DFT results

Mg3Tl4Al2 (C2/m) | DFT (PBEsol) | density of states within about 0.4 eV of the Fermi level 0.402 states/eV per atom
monoclinic Sc5SbSe5 (C2/m, monoclinic) | DFT (r2SCAN) | density of states within about 0.4 eV of the Fermi level 0.378 states/eV per atom
monoclinic HfZrTi2Se8 (C2/m, monoclinic) | r²SCAN+D3(BJ) | energy of formation -1.42 eV per atom
tetragonal Ca2PdIn (P4/mmm, tetragonal), Cd incorporated on the In sublattice (Cd_{In}), 1-in-8 replacement | hybrid DFT (HSE06) | substitution energy 0.21 eV
tetragonal Sr2IrCu3Ga4 (P-4m2, tetragonal), neutral Ga self-interstitial (Ga_{i}), 30-atom cell, chemical potentials of the pure elements | r²SCAN+SOC (remark: doubtful: it includes the strain energy of another functional's geometry) | defect formation energy 1.17 eV
ilmenite NiTiO3 (R-3, rhombohedral), Te incorporated on the Ti sublattice (Te_{Ti}), 1-in-8 replacement | hybrid DFT (HSE06) (remark: not the ground state) | lattice constant a 5.090 Å | lattice constant c 13.73 Å | mean distance from the doped site to its 6 nearest neighbours 2.122 Å | change in volume per atom 2.300 %
rhombohedral Li4ZnN2 (R-3m, rhombohedral) | DFT (r2SCAN) | volume 10.2 Å³ per atom
tetragonal Li2TlAlSe4 (I-4, tetragonal) | HISS | calculated widest gap near the Fermi level 2.749 eV | calculated gap between filled and empty levels 2.749 eV
SrZnOTe (P63mc) | DFT (PBEsol) | elastic constant C13 27.28 GPa | elastic constant C33 72.55 GPa | elastic constant C44 22.98 GPa | Poisson's ratio (Hill average) 0.285 | longitudinal speed of sound in a polycrystal 3.996 km/s | transverse speed of sound in a polycrystal 2.192 km/s
tetragonal BaMg2P2 (I4/mmm, tetragonal), Si incorporated on the P sublattice (Si_{P}), 1-in-18 replacement | TASK | net spin moment of the cell 0.969 μB | largest spin moment on one atom 0.187 μB
tetragonal CsRh2As2 (I4/mmm, tetragonal), (101) surface plane, 7.7 Å slab | SCAN+rVV10 | work function 3.93 eV
orthorhombic Rb2KV3Cl18 (Imm2, orthorhombic) | DFT (PBEsol) | volume 28.4 Å³ per atom
Pt5S3Se5Te2 (P3m1) | DFT (LDA) (remark: doubtful: it relaxed to a cell whose proportions differ from the given one's by over 8%) | energy of formation -0.42 eV per atom
Ba2ZnO2Cl2 (C2/m), Sb substituting for Zn, 1 in 6 | hybrid DFT (HSE06) | lattice constant a 11.57 Å | lattice constant b 4.192 Å | lattice constant c 8.139 Å | mean distance from the doped site to its 2 nearest neighbours 1.946 Å | change in volume per atom 2.987 %
trigonal Mn2Rh3Sb (P-3m1, trigonal), (10-10) surface plane, 11.3 Å slab | hybrid DFT (HSE06) | density of states within about 0.2 eV of the Fermi level 0.286 states/eV per atom | spin polarisation near the Fermi level -5.91 % | largest spin moment on one atom 4.428 μB
RuCo2NiPtAl5 (Amm2) | PET-OMat-S (machine-learned potential) | volume 12.8 Å³ per atom
2H-CuAlO2 (P63/mmc), Bi substituting for Cu, 1 in 8 | hybrid DFT (HSE06) | calculated widest gap near the Fermi level 1.319 eV | calculated gap between filled and empty levels 0.000 eV
monoclinic Co3NiAg2Sb8 (Cm, monoclinic) | DFT (r2SCAN) | density of states within about 0.4 eV of the Fermi level 0.490 states/eV per atom
trigonal Ta6CoSn2 (P31m, trigonal), Bi incorporated on the Sn sublattice (Bi_{Sn}), 1-in-6 replacement | PET-MAD-S 1.6 (machine-learned potential) | substitution energy 1.15 eV
tetragonal CaAu4Cd2 (I4/mmm, tetragonal) | r²SCAN+SOC | density of states within about 0.2 eV of the Fermi level 0.263 states/eV per atom
tetragonal CaY4Pt5 (P4/mmm, tetragonal), (101) surface plane, 13.5 Å slab | DFT (PBEsol) | work function 3.72 eV
orthorhombic ZrTi3N2 (Amm2, orthorhombic), (010) surface plane, 10.4 Å slab | DFT (PBEsol) | density of states within about 0.2 eV of the Fermi level 0.783 states/eV per atom
orthorhombic BaMgY2O5 (Immm, orthorhombic), (100) surface plane, 3.8 Å slab | DFT (r2SCAN) | calculated smallest direct gap 3.009 eV
alpha′-Ag3In, (111) surface plane, 9.6 Å slab | BEEF-vdW | calculated band gap 0.00 eV